SnSi2CGe2 (space group #156), Ge_C^{×} center, calculated in a cell of 24 atoms by PBEsol → largest displacement of a host atom 0.447 Å
Ga2InN3 (space group #164), F_i^{×} center, calculated in a cell of 24 atoms by PBEsol → largest displacement of a host atom 0.753 Å
ZrTaB2 (space group R-3m), neutral Ta interstitial, 28-atom cell by PBE → largest displacement of a host atom 1.753 Å
B1 silver chloride, Cl_i^{×} center, calculated in a cell of 32 atoms by PBEsol → largest displacement of a host atom 0.838 Å
ZrHf2N4 (space group #6), F_i^{×} center, calculated in a cell of 28 atoms by PBE → largest displacement of a host atom 0.395 Å
C15 MgZn2, H_i^{×} center, calculated in a cell of 24 atoms by r2SCAN → largest displacement of a host atom 0.092 Å
MoSTe (space group #164), Te_i^{×} center, calculated in a cell of 36 atoms by PBE+D3(BJ) (remark: doubtful: the result may have an error that comes from the set-up or the analysis) → largest displacement of a host atom 2.452 Å
ZrSe3 (zirconium triselenide) (space group #11), V_Se^{×} center (site 2 of 3), calculated in a cell of 32 atoms by PBE+D3(BJ) → largest displacement of a host atom 1.098 Å
Ta5AuS (space group #216), S_i^{×} center, calculated in a cell of 28 atoms by PBE → largest displacement of a host atom 0.281 Å
AlCu (space group #123), H_i^{×} center, calculated in a cell of 32 atoms by r2SCAN → largest displacement of a host atom 0.280 Å
Ag3In (space group #65), Ag_i^{×} center, biaxial ε∥ = +0.5% on (110), 32 atoms/cell by PBEsol → largest displacement of a host atom 1.227 Å
Au3Ag (space group #12), O_i^{×} center, calculated in a cell of 36 atoms by PBEsol → largest displacement of a host atom 0.256 Å
Ga2PSb (space group #115), Li_i^{×} center, calculated in a cell of 32 atoms by PBE → largest displacement of a host atom 0.101 Å
KHgAs (space group #194), H_i^{×} center, calculated in a cell of 24 atoms by r2SCAN → largest displacement of a host atom 0.119 Å
Zr3HfO8 (space group #38), V_O^{×} center (site 2 of 6), calculated in a cell of 24 atoms by PBE → largest displacement of a host atom 0.090 Å
benitoite (BaTiSi3O9), Ti_i^{×} center, calculated in a cell of 28 atoms by r2SCAN → largest displacement of a host atom 0.292 Å
GaAlSb2 (space group #156), He_i^{×} center, calculated in a cell of 36 atoms by r2SCAN → largest displacement of a host atom 0.038 Å
SnSi3 (space group #5), Sn_i^{×} center, calculated in a cell of 32 atoms by r2SCAN → largest displacement of a host atom 3.093 Å
LaBeSbO (space group #129), Be_i^{×} center, calculated in a cell of 32 atoms by PBE → largest displacement of a host atom 1.050 Å
GeSi3O8 (space group #10), O_i^{×} center, calculated in a cell of 48 atoms by PBE → largest displacement of a host atom 0.379 Å
anti-CdI2-type silver subfluoride, Ag_i^{×} center, calculated in a cell of 27 atoms by PBEsol → largest displacement of a host atom 1.545 Å
Zn2InAl3O8 (space group #8), Zn_i^{×} center, calculated in a cell of 28 atoms by PBE → largest displacement of a host atom 0.354 Å
Ta2W2CN (space group #10), Ta_i^{×} center, calculated in a cell of 24 atoms by PBEsol → largest displacement of a host atom 1.746 Å
Sr3ZrTi2O9 (space group #164), V_Sr^{×} center (site 2 of 2), calculated in a cell of 30 atoms by LDA → largest displacement of a host atom 0.115 Å